Computed values

amorphous Si₃N₄ with 4.3×10¹⁴ cm⁻² NH₂ and 4.3×10¹⁴ cm⁻² NH, full inhibitor layer of ethanol (bound by EtOH → C2H5O* + H*, opening a bond of the surface), 1.7 molecules per nm² in a 1.16 nm² surface cell | ωB97M-V//r2SCAN+rVV10 (remark: r2SCAN+rVV10 missed its lab check on layers' densities and losses; one more molecule would fit; one patch of a glass that a learned potential made; sensitive to the site; the slab has a lower form; this layer may not form) | mean ΔE_rxn per molecule: -1.70 eV | energy change on re-adsorption of the most loosely bound inhibitor molecule: -1.61 eV
clean Mo(110), full inhibitor layer of p-toluidine (bound by toluidine → C7H8N* + ½ H2), 2.0 molecules per nm² in a 1.54 nm² surface cell | RPBE//r2SCAN+rVV10 (remark: r2SCAN+rVV10 missed its lab check on layers' densities and losses) | mean ΔE_rxn per molecule: -0.55 eV | energy change on re-adsorption of the most loosely bound inhibitor molecule: 0.28 eV
clean Ru(0001), full inhibitor layer of butanoic acid (bound by nPrCOOH → C4H7O2* + ½ H2), 6.3 molecules per nm² in a 1.57 nm² surface cell | r2SCAN+rVV10 (remark: this method missed its lab check on layers' densities and losses) | mean ΔE_rxn per molecule: -1.76 eV | energy change on re-adsorption of the most loosely bound inhibitor molecule: -1.66 eV
amorphous Ta₂O₅ with 4.7×10¹⁴ OH/cm², full inhibitor layer of 3-hexyne (bound by hexyne + H* → C6H11*), 3.1 molecules per nm² in a 1.27 nm² surface cell | r2SCAN+rVV10 (remark: this method missed its lab check on layers' densities and losses; one patch of a glass that a learned potential made; the slab has a lower form; this layer may not form) | mean ΔE_rxn per molecule: -1.88 eV | energy change on re-adsorption of the most loosely bound inhibitor molecule: -1.88 eV
clean TiN (100) facet, full inhibitor layer of trimethylamine (bound by NMe3 → C3H8N* + ½ H2), 2.8 molecules per nm² in a 1.78 nm² surface cell | rev-vdW-DF2//r2SCAN+rVV10 (remark: r2SCAN+rVV10 missed its lab check on layers' densities and losses; its electronic state is in doubt; this layer may not form) | mean ΔE_rxn per molecule: -0.26 eV | energy change on re-adsorption of the most loosely bound inhibitor molecule: -0.17 eV
bare Co(0001), full inhibitor layer of ethanol (bound by EtOH → C2H5O* + ½ H2), 1.47 nm² cell, 5.4 molecules per nm² | rev-vdW-DF2//r2SCAN+rVV10 (remark: r2SCAN+rVV10 missed its lab check on layers' densities and losses) | mean ΔE_rxn per molecule: -0.71 eV | energy change on re-adsorption of the most loosely bound inhibitor molecule: -0.49 eV
amorphous TiO₂ with 4.1×10¹⁴ OH/cm², full inhibitor layer of bis(dimethylamino)dimethylsilane (bound by SiMe2(NMe2)2 + H* → SiC4H12N* + C2H7N), 2.0 molecules per nm² in a 1.46 nm² surface cell | HSE06-D3(BJ)//r2SCAN+rVV10 (remark: r2SCAN+rVV10 missed its lab check on layers' densities and losses; one patch of a glass that a learned potential made) | mean ΔE_rxn per molecule: -1.45 eV | energy change on re-adsorption of the most loosely bound inhibitor molecule: -1.25 eV
clean Cu(111), full inhibitor layer of thiophene (bound by thiophene → C4H3S* + ½ H2), 4.7 molecules per nm² in a 1.48 nm² surface cell | RPBE//r2SCAN+rVV10 (remark: r2SCAN+rVV10 missed its lab check on layers' densities and losses; the full layer is unfavourable at 200 °C and 100 Pa) | mean ΔE_rxn per molecule: 1.26 eV | energy change on re-adsorption of the most loosely bound inhibitor molecule: 1.80 eV
amorphous SiO2 with 4.1 OH per nm², full inhibitor layer of dichlorodimethylsilane (bound by SiMe2Cl2 + H* → SiC2H6Cl* + HCl), 1.45 nm² cell, 2.8 molecules per nm² | optB88-vdW//r2SCAN+rVV10 (remark: r2SCAN+rVV10 missed its lab check on layers' densities and losses; one patch of a glass that a learned potential made; the slab has a lower form; this layer may not form) | mean ΔE_rxn per molecule: -0.48 eV | energy change on re-adsorption of the most loosely bound inhibitor molecule: -0.42 eV
amorphous Al₂O₃ with 7.2×10¹⁴ OH/cm², full inhibitor layer of ethanethiol (bound by EtSH + OH* → C2H5S* + H2O), 4.5 molecules per nm² in a 1.11 nm² surface cell | rev-vdW-DF2//r2SCAN+rVV10 (remark: r2SCAN+rVV10 missed its lab check on layers' densities and losses; one patch of a glass that a learned potential made; the full layer is unfavourable at 200 °C and 100 Pa; the slab has a lower form) | mean ΔE_rxn per molecule: 0.16 eV | energy change on re-adsorption of the most loosely bound inhibitor molecule: 0.10 eV
hydroxylated rutile SnO2(110), with 4.7 terminal OH and 4.7 bridging OH per nm², full inhibitor layer of (dimethylamino)trimethylsilane (bound by SiMe3(NMe2) + H* → SiC3H9* + C2H7N), 2.3 molecules per nm² in a 1.29 nm² surface cell | r2SCAN+rVV10 (remark: this method missed its lab check on layers' densities and losses; this layer may not form) | mean ΔE_rxn per molecule: -0.86 eV | energy change on re-adsorption of the most loosely bound inhibitor molecule: -0.92 eV
clean W(110), full inhibitor layer of dichlorodimethylsilane (bound by SiMe2Cl2 → SiC2H6* + 2 Cl*), 2.0 molecules per nm² in a 1.48 nm² surface cell | RPBE//r2SCAN+rVV10 (remark: r2SCAN+rVV10 missed its lab check on layers' densities and losses; its electronic state is in doubt) | mean ΔE_rxn per molecule: -1.24 eV | energy change on re-adsorption of the most loosely bound inhibitor molecule: -0.79 eV
amorphous MoO₃, OH coverage 4.1 nm⁻² (native MoOx model), full inhibitor layer of ethanol (bound by EtOH + OH* → C2H5O* + H2O), 3.4 molecules per nm² in a 1.46 nm² surface cell | HSE06-D3(BJ)//r2SCAN+rVV10 (remark: r2SCAN+rVV10 missed its lab check on layers' densities and losses; one patch of a glass that a learned potential made) | mean ΔE_rxn per molecule: -0.08 eV | energy change on re-adsorption of the most loosely bound inhibitor molecule: 0.04 eV
amorphous HfO₂ with 6.7×10¹⁴ OH/cm², full inhibitor layer of acetic acid (bound by AcOH + OH* → C2H3O2* + H2O), 6.7 molecules per nm² in a 1.19 nm² surface cell | r2SCAN+rVV10 (remark: this method missed its lab check on layers' densities and losses; one patch of a glass that a learned potential made) | mean ΔE_rxn per molecule: -0.35 eV | energy change on re-adsorption of the most loosely bound inhibitor molecule: -0.05 eV
amorphous WO₃ with an OH density of 4.1 nm⁻², as a model of native W oxide, full inhibitor layer of trimethoxy(propyl)silane (bound by Si(nPr)(OMe)3 + H* → SiC5H13O2* + CH4O), 2.0 molecules per nm² in a 1.46 nm² surface cell | HSE06-D3(BJ)//r2SCAN+rVV10 (remark: r2SCAN+rVV10 missed its lab check on layers' densities and losses; one patch of a glass that a learned potential made) | mean ΔE_rxn per molecule: -0.81 eV | energy change on re-adsorption of the most loosely bound inhibitor molecule: -0.68 eV
clean Ir(111), full inhibitor layer of aniline (bound by aniline → aniline*), 1.3 molecules per nm² in a 1.59 nm² surface cell | optB88-vdW//r2SCAN+rVV10 (remark: r2SCAN+rVV10 missed its lab check on layers' densities and losses; one more molecule would fit) | mean ΔE_rxn per molecule: -1.96 eV | energy change on re-adsorption of the most loosely bound inhibitor molecule: -1.71 eV
bare C54-TiSi2(001), full inhibitor layer of butanal (bound by butanal → C4H7O* + H*), 1.57 nm² cell, 3.8 molecules per nm² | rev-vdW-DF2//r2SCAN+rVV10 (remark: r2SCAN+rVV10 missed its lab check on layers' densities and losses; the slab has a lower form) | mean ΔE_rxn per molecule: -1.53 eV | energy change on re-adsorption of the most loosely bound inhibitor molecule: -0.96 eV